DFT results

When the dissociation of adsorbed MoOBr3 into adsorbed MoOBr2 and Br on Mo(110) is calculated with rev-vdW-DF2 (remark: further bonds break past the saddle), the Mo-Br distance in the transition state (breaking bond) is 2.87 Å, the magnitude of the transition state's imaginary frequency (rigid slab) is 22 cm-1, the net Bader charge on the adsorbate in the transition state is -1.94 e and the zero-point correction to the forward barrier is -0.01 eV.